Q: What does DFT-r2SCAN give for a Zn atom (bonded to 5 O; 2.60 Å from the defect) at interstitial H (charge +1; as a hydroxyl; nearest metals In at 2.4 Å, Zn at 2.5 Å, Zn at 2.6 Å, In at 2.6 Å and Ga at 2.7 Å) in amorphous InGaZnO4 (remark: not checked against measurements; a learned potential made the glass; without the cell's charged background, about 0.2 eV higher per unit of positive charge; with the core hole its sign may differ)?
A: The initial-state contribution to the Zn 1s binding energy shift from the average over Zn atoms in the defect-free film is 0.04 eV and the initial-state Zn 1s core-level binding energy shift relative to the same atom in the defect-free structure is 0.35 eV.